formula & space group & functional & K$_{0}$ [GPa] \\
\hline
La$_{4}$Sb$_{3}$Te & Pmmm & r2SCAN+rVV10 & 59 \\
Li$_{31}$MnO$_{8}$SeCl$_{15}$ & P4mm & r2SCAN meta-GGA & 43 \\
WMo$_{2}$Al$_{8}$ intermetallic & C2/m & r2SCAN meta-GGA & 157 \\
In$_{4}$As$_{3}$S & I$\bar{4}$2m & r2SCAN+rVV10 & 53 \\